Task: estimate the r2SCAN+rVV10//rev-vdW-DF2 result for SiH3N(CH3)2 adsorbed on Mo/Si-terminated tetragonal MoSi2(110) (remark: the same calculation in rev-vdW-DF2 missed its lab check on binding energies; some starts fell apart, so it may be short-lived).
Answer: harmonic free energy of adsorption at 10 Pa and 200 °C -0.52 eV, harmonic free energy of adsorption at 10 Pa and 300 °C -0.24 eV and harmonic free energy of adsorption at 10 Pa and 400 °C 0.04 eV

Task: estimate the r2SCAN+rVV10//rev-vdW-DF2 result for Al(CH3CH(CH2)CH3)2(Me-amd) adsorbed on Al-terminated RuAl(100) (Me-amd: N,N'-dimethylacetamidinate) (remark: the same calculation in rev-vdW-DF2 missed its lab check on binding energies).
Answer: harmonic free energy of adsorption at 10 Pa and 200 °C -0.24 eV, harmonic free energy of adsorption at 10 Pa and 300 °C 0.12 eV and harmonic free energy of adsorption at 10 Pa and 400 °C 0.46 eV